Simulation summary

ullmannite-type PdSbSe / r²SCAN (remark: metallic, and in good metals electrons carry most of the heat) / electronic thermal conductivity by Wiedemann Franz at 300 K 16 W/(m K) / bulk over shear modulus 2.59 / longitudinal sound speed 4.20 km/s / transverse sound speed 2.12 km/s / mean sound speed 2.38 km/s / Debye temperature 254 K / minimum lattice thermal conductivity 0.60 W/(m K)
YNi2Cu4 (I4/mmm) / r²SCAN (remark: metallic, and in good metals electrons carry most of the heat) / electronic thermal conductivity by Wiedemann Franz at 300 K 56 W/(m K) / bulk over shear modulus 2.81 / longitudinal sound speed 5.06 km/s / transverse sound speed 2.48 km/s / mean sound speed 2.79 km/s / Debye temperature 351 K / minimum lattice thermal conductivity 0.99 W/(m K)
Li₂MgIn (Fm3̄m) / r²SCAN (remark: metallic, and in good metals electrons carry most of the heat) / electronic thermal conductivity by Wiedemann Franz at 300 K 82 W/(m K) / bulk over shear modulus 1.37 / longitudinal sound speed 4.39 km/s / transverse sound speed 2.67 km/s / mean sound speed 2.95 km/s / Debye temperature 332 K / minimum lattice thermal conductivity 0.77 W/(m K)
HfRh₂Pd (P4/mmm) / r²SCAN (remark: metallic, and in good metals electrons carry most of the heat) / electronic thermal conductivity by Wiedemann Franz at 300 K 55 W/(m K) / bulk over shear modulus 2.05 / longitudinal sound speed 5.27 km/s / transverse sound speed 2.86 km/s / mean sound speed 3.19 km/s / Debye temperature 384 K / minimum lattice thermal conductivity 1.0 W/(m K)
HfCu₂Si₂ (I4/mmm) / r²SCAN (remark: metallic, and in good metals electrons carry most of the heat) / electronic thermal conductivity by Wiedemann Franz at 300 K 28 W/(m K) / bulk over shear modulus 2.25 / longitudinal sound speed 5.46 km/s / transverse sound speed 2.88 km/s / mean sound speed 3.22 km/s / Debye temperature 398 K / minimum lattice thermal conductivity 1.1 W/(m K)
L12 Pt₃In / r²SCAN (remark: metallic, and in good metals electrons carry most of the heat) / electronic thermal conductivity by Wiedemann Franz at 300 K 35 W/(m K) / bulk over shear modulus 3.26 / longitudinal sound speed 4.15 km/s / transverse sound speed 1.94 km/s / mean sound speed 2.18 km/s / Debye temperature 257 K / minimum lattice thermal conductivity 0.70 W/(m K) [experiment: Debye temperature = 272 K (Cu3Au type, calorimetric, extrapolated to 0 K)]
Pt₂CuAl (I4/mmm) / r²SCAN (remark: metallic, and in good metals electrons carry most of the heat) / electronic thermal conductivity by Wiedemann Franz at 300 K 180 W/(m K) / bulk over shear modulus 2.69 / longitudinal sound speed 4.73 km/s / transverse sound speed 2.36 km/s / mean sound speed 2.64 km/s / Debye temperature 328 K / minimum lattice thermal conductivity 0.91 W/(m K)
MgRh₂Ga (Fm3̄m) / r²SCAN (remark: metallic, and in good metals electrons carry most of the heat) / electronic thermal conductivity by Wiedemann Franz at 300 K 210 W/(m K) / bulk over shear modulus 1.89 / longitudinal sound speed 5.77 km/s / transverse sound speed 3.21 km/s / mean sound speed 3.58 km/s / Debye temperature 443 K / minimum lattice thermal conductivity 1.2 W/(m K)
Tb₂Ni₃Si₅ (Ibam) / r²SCAN (remark: metallic, and in good metals electrons carry most of the heat) / electronic thermal conductivity by Wiedemann Franz at 300 K 32 W/(m K) / bulk over shear modulus 1.68 / longitudinal sound speed 6.06 km/s / transverse sound speed 3.49 km/s / mean sound speed 3.87 km/s / Debye temperature 469 K / minimum lattice thermal conductivity 1.2 W/(m K)
Co3Pd (P63/mmc) / r²SCAN (remark: metallic, and in good metals electrons carry most of the heat) / electronic thermal conductivity by Wiedemann Franz at 300 K (PBEsol) 260 W/(m K) / bulk over shear modulus 2.60 / longitudinal sound speed 5.59 km/s / transverse sound speed 2.82 km/s / mean sound speed 3.16 km/s / Debye temperature 412 K / minimum lattice thermal conductivity 1.2 W/(m K)
Cu2ZrSn (P63/mmc) / r²SCAN (remark: metallic, and in good metals electrons carry most of the heat) / electronic thermal conductivity by Wiedemann Franz at 300 K 28 W/(m K) / bulk over shear modulus 2.32 / longitudinal sound speed 4.92 km/s / transverse sound speed 2.57 km/s / mean sound speed 2.88 km/s / Debye temperature 334 K / minimum lattice thermal conductivity 0.85 W/(m K)
SrAu₂Ga₂ (P4/nmm) / r²SCAN (remark: metallic, and in good metals electrons carry most of the heat) / electronic thermal conductivity by Wiedemann Franz at 300 K 25 W/(m K) / bulk over shear modulus 3.24 / longitudinal sound speed 3.37 km/s / transverse sound speed 1.58 km/s / mean sound speed 1.77 km/s / Debye temperature 190 K / minimum lattice thermal conductivity 0.47 W/(m K)